crystal, system, theory, remark, result
freestanding (001)-oriented antipolar Pbca Hf0.5Zr0.5O2 thin film with a thickness of 6 cation layers, "indices in the a, b, c = 10.0, 5.2, 5.1 Å setting, Hf/Zr alternating plane by plane, adsorbate-free", LDA on r²SCAN+rVV10 geometries, not checked against measurements; it may have no barrier to the lower form; only metastable, surface energy (mean of both faces) 2.02 J/m²; energy relative to the bulk monoclinic (P21/c) phase 578.8 meV per cation; magnitude of the difference between its faces' vacuum levels 0.00 eV
polar o-phase (Pca21) ZrO2 (010) film with 6 layers of metal ions and vacuum on both sides, "uncapped slab with 1×2 periodicity, polar axis ∥ c", one-shot HSE06 on r²SCAN+rVV10 orbitals and geometries, not checked against measurements; it may have no barrier to the lower form; only metastable, surface energy (mean of both faces) 1.69 J/m²; energy relative to the bulk monoclinic (P21/c) phase 534.9 meV per cation
freestanding Al2O3 thin film with (001) surfaces and 5 cation layers derived from the bulk θ structure (C2/m), "Miller indices referred to a 11.8 × 2.9 × 5.6 Å cell, clean surface", r²SCAN on r²SCAN+rVV10 geometries, not checked against measurements, surface energy (mean of both faces) 1.92 J/m²; magnitude of the difference between its faces' vacuum levels 1.78 eV
a free-standing (01-11) film of 6 cation layers cut from hexagonal (P-3m1) La2O3, "indexed on a 3.9 × 3.9 × 6.1 Å cell, at +2% biaxial strain, bare", LDA on r²SCAN+rVV10 geometries, not checked against measurements, "surface energy (mean of both faces, relative to the equally strained crystal) 0.89 J/m²; energy relative to the bulk hexagonal (P-3m1) phase without strain 290.4 meV per cation; energy of the equally strained crystal that it was cut from relative to the bulk hexagonal (P-3m1) phase without strain 26.7 meV per cation; magnitude of the difference between its faces' vacuum levels 0.00 eV"
freestanding (211)-oriented antipolar Pbca HfO2 thin film with a thickness of 5 cation layers, "Miller indices referred to a 10.0 × 5.2 × 5.0 Å cell, under +1.5% biaxial strain, clean surfaces", r²SCAN on r²SCAN+rVV10 geometries, not checked against measurements; it may have no barrier to the lower form; only metastable, "surface energy (mean of both faces, relative to the equally strained crystal) 1.45 J/m²; energy relative to the bulk monoclinic (P21/c) phase without strain 473.9 meV per cation; magnitude of the difference between its faces' vacuum levels 0.00 eV"